Computed values

We ran DFT-LDA on a Ca_Zr center (6-fold site) in Zr3AlC2 MAX phase (1 in every 18 substituted) and found that its density of states within about 0.4 eV of the Fermi energy is 0.346 states/eV per atom.
We ran DFT (PBEsol) on a neutral Y-on-Ca antisite (next to 10 Ca and 2 Y) in Ca8Y [I4/mmm] (27-atom cell) and found that its density of states within about 0.4 eV of the Fermi energy is 1.474 states/eV per atom.
We ran rev-vdW-DF2 on HfMoSi4 [P4/mmm, #123] and found that its density of states within about 0.4 eV of the Fermi energy is 0.285 states/eV per atom.
When a Bi_Sn center in Cu7Sn [Fm-3m, #225] (1 in every 4 substituted) is calculated with r2SCAN meta-GGA, the density of states within about 0.4 eV of the Fermi energy is 0.295 states/eV per atom.
When Bi substituting for Ge in BaInAuGe2 [I4mm] (1 in 10) is calculated with r2SCAN meta-GGA, the density of states within about 0.4 eV of the Fermi energy is 0.341 states/eV per atom.
When a Cu_Pt center in LaIrPtGa2 [Cmme, #67] (1 in every 6 substituted) is calculated with optB88-vdW, the density of states within about 0.4 eV of the Fermi energy is 0.506 states/eV per atom.
We ran optPBE-vdW on a F_S center in 1T-vanadium(IV) sulfide (dopant: F, 5.56%) (remark: doubtful: the cells may differ in a second way, such as a distortion that only some of them made, so their differences needn't come from the stated change) and found that its density of states within about 0.4 eV of the Fermi energy is 0.547 states/eV per atom, its electron spin polarization in an energy window around EF is -1.53 %, its total magnetic moment per cell is 7.627 μ_B and its largest atomic spin magnetic moment is 0.930 μ_B.
We ran OFR2 on Pd substituting for Pt (site 2 of 3) in RhPt3Zn4 [P4/mmm] (16.7% Pd) and found that its density of states within about 0.4 eV of the Fermi energy is 0.255 states/eV per atom.
When a V_Te^{×} center (site 2 of 2) in La4AsTe3 [R-3m, #166] (supercell size: 32 atoms) is calculated with DFT (PBEsol), the density of states within about 0.4 eV of the Fermi energy is 0.620 states/eV per atom.
We ran DFT-LDA on Sc4Pt3Sn [Pmm2, #25] and found that its density of states within about 0.4 eV of the Fermi energy is 0.699 states/eV per atom.
We ran MS0 on a Ta_V center (site 2 of 3) in V3SnO8 [P2, #3] (1 in every 6 substituted) and found that its density of states within about 0.4 eV of the Fermi energy is 0.109 states/eV per atom, its electron spin polarization in an energy window around EF is 99.88 %, its total magnetic moment per cell is 6 μ_B and its largest atomic spin magnetic moment is 1.694 μ_B.
When a V_Ga^{×} center (4-fold site) in Ba2Pt4Ga3Sb [C222, #21] (supercell size: 30 atoms) is calculated with HISS, the density of states within about 0.4 eV of the Fermi energy is 0.345 states/eV per atom.
When a V_Hf^{×} center (13-fold site) in Hf6PdIn2 [P-62m, #189] (supercell size: 27 atoms) is calculated with DFT (PBEsol), the density of states within about 0.4 eV of the Fermi energy is 0.877 states/eV per atom.
We ran vdW-DF3-opt1 on a He_i^{×} center in Ta13Mo3 [Amm2, #38] (supercell size: 32 atoms) and found that its density of states within about 0.4 eV of the Fermi energy is 1.034 states/eV per atom.
We ran DFT (PBEsol) on a neutral Cu-on-Al antisite in ZrCuAl [P31m] (27-atom cell) and found that its density of states within about 0.4 eV of the Fermi energy is 0.571 states/eV per atom.
We ran DFT (PBEsol) on Bi substituting for Cu in LaCuO3 [R-3c] (1 in 8) and found that its density of states within about 0.4 eV of the Fermi energy is 0.270 states/eV per atom.